Simulation summary

Formula	Symmetry	System	Functional	Result
indium tellurate (In2TeO6)	P4_2/mnm	temperature: 300	r2SCAN meta-GGA	c-axis lattice thermal conductivity at 300 K from the Boltzmann transport equation with r2SCAN 20.99 W m-1 K-1
ErBiO4	P2/c	(010) surface plane	r2SCAN meta-GGA	γ_surf 1.10 J/m2
MoO3	P31m	-	G0W0 from r²SCAN, before the exciton	calculated fundamental gap from G0W0 without electron–hole interaction 3.85 eV
Zn2SnSiAs4	I-4	-	derived from AMSET without the carriers' screening of phonons (r²SCAN's bands fitted to HSE06's, with spin-orbit coupling), and from the phonons' Boltzmann equation (r²SCAN)	ZT at optimal n-type doping (T = 300 K, calculated κL) 0.02
Si16BC14N	P-42m	-	an optimally tuned hybrid	calculated E_gap 2.22 eV
Ag2CdGeTe4	I-42m	-	HSE06+D3	net spin moment 0.00 μB per atom
Rb2RuNOF5	I4mm	-	HSE06 hybrid DFT	calculated E_gap 3.54 eV
Na2As	P-62m	-	r2SCAN meta-GGA	net spin moment 0.00 μB per atom